First-principles data

Formula & Space group & System & Method & Remark & Substitution energy [eV] \\
\hline
digallium pentatelluride & I4/m & Ge replacing Ga (Ge$_\text{Ga}$), 1-in-8 replacement & PBE+D3(BJ) & doubtful: it includes the strain energy of another functional's geometry & 1.02 \\
TiSiC2 & R3m & Hf substituting for Ti, under -1% of biaxial strain in the (0001) plane (on the ordered crystal's own axes), 1 in 16 & MACE-MPA-0 (machine-learned potential) & - & 0.42 \\
Mg$_{3}$Pb$_{3}$S$_{5}$Se & P3m1 & Ga replacing Pb (Ga$_\text{Pb}$) (site 3 of 3), 1-in-12 replacement & vdW-DF2 & doubtful: it includes the strain energy of another functional's geometry & 0.86 \\
HfPtS$_{2}$Se$_{2}$ & Pm & Sb replacing Se (Sb$_\text{Se}$) (next to 2 Hf and 1 Pt), 1-in-8 replacement & r²SCAN+D3(BJ) & - & 1.69 \\